Computed values

## BaCu2O2 (I41/amd), +3% uniaxial strain along [001], other dimensions held
optB88-vdW results
strain energy: 7.183 meV/atom
axial stress under uniaxial loading (tensile positive): 4.318 GPa

## trigonal K6OSe2 (#164), shear strain of +1.5% between the [1-100] and [0001] directions
DFT-HSE06 results
calculated minimum vertical band gap: 2.692 eV
50th-percentile optical transition energy: 6.648 eV
strain energy: 0.269 meV/atom
shearing stress (τ): 0.190 GPa

## tetragonal Sr2AlNbO6 (#123), P4/mmm ordered phase, 67% dissimilar pairs
GAM results
ΔE relative to the Fm-3m configuration: 38.66 meV/atom

## Mg2Si2SbPAs2 (P1)
r2SCAN-L results
calculated E_gap: 1.18 eV

## monoclinic C4S6 (#14)
MGGAC results
remark: doubtful
m_e*: 1.59 mₑ

## Ba2SbGeAs (P21/m), on the lattice of Ba2SbSnAs
DFT-PBEsol results
remark: doubtful
near-Fermi-level density of states (DOS, window half-width ≈ 0.2 eV): 0.127 states/eV per atom

## monoclinic ordered SrMg0.5Cd1.5 (#8)
DFT-r2SCAN results
θ_D^el: 186.9 K

## V4FeZn (P4/mmm)
DFT-PBEsol results
remark: without LO-TO splitting
maximum zone-center phonon frequency (no LO-TO splitting): 315 cm-1

## hexagonal GdTiO3 (#194)
PBEsol+SOC results
net spin moment: 1.35 μ_B/atom
experimental value: GdTiO3 (phase not stated): saturation moment per atom = 1.2 μB (4.2 K, saturation at 6.0 T, magnetization)

## Mg3Cd3S4Se2 (P3m1)
DFT-r2SCAN results
mean atomic volume: 25.2 Å3/atom

## wurtzite AlP, under biaxial strain of -2.25% in the (0001) plane, other dimensions fixed
GLLB-SC results
direction-averaged hole mass m_h (harmonic mean): 0.498 mₑ

## Fe6ZnSi (P-6m2)
MS2 results
remark: doubtful: it includes the strain energy of another functional's geometry
E_f: -0.08 eV per atom

## monoclinic C2N4O4Te3 (#15), [010] axis strained uniaxially by +1.2%
DFT-r2SCAN results
calculated E_gap: 0.89 eV

## tetragonal MnFeCo3Ni3 (#99)
DFT-PBEsol results
near-Fermi-level density of states (DOS, window half-width ≈ 0.2 eV): 1.224 states/eV per atom
spin polarisation near the Fermi level: -2.05 %
maximum local spin moment: 2.644 μB

## CaPt2Au4 (I4/mmm)
HISS results
near-Fermi-level density of states (DOS, window half-width ≈ 0.2 eV): 0.279 states/eV per atom

## rhombohedral BaCa2Zn2Ga2 (#166)
PET-OMat-S (machine-learned potential) results
E_f: -0.34 eV per atom

## FeCo2Ni9 (P4/mmm), at 4 GPa
EAM (force field) results
incompressibility: 191 GPa

## tetragonal In2SnTe (#122)
DFT-HSE06 results
remark: doubtful: the gap is so narrow that the bands may be inverted
direction-averaged hole mass m_h (harmonic mean): 0.055 mₑ

## cubic Fe4Ti3Si (#229), at a pressure of 5 GPa
DFT-HSE06 results
near-Fermi-level density of states (DOS, window half-width ≈ 0.2 eV): 0.060 states/eV per atom

## orthorhombic Ba2Lu2S5 (#46)
DFT-PBEsol results
calculated E_gap: 1.76 eV

## trigonal AgCuAu3Sn3 (#156), (10-10) in-plane biaxial strain of -3%
vdW-DF2 results
near-Fermi-level density of states (DOS, window half-width ≈ 0.2 eV): 0.384 states/eV per atom

## HfCr6Ge6 (P6/mmm)
DFT-PBE results
net spin moment: 0.00 μ_B/atom

## trigonal CsMnFeO6 (#162)
PET-OMat-S (machine-learned potential) results
remark: not the ground state
mean atomic volume: 16.3 Å3/atom

## trigonal ZrSn2Te6 (#164)
rev-vdW-DF2 results
remark: doubtful: two programs disagree under rev-vdW-DF2
near-Fermi-level density of states (DOS, window half-width ≈ 0.2 eV): 0.534 states/eV per atom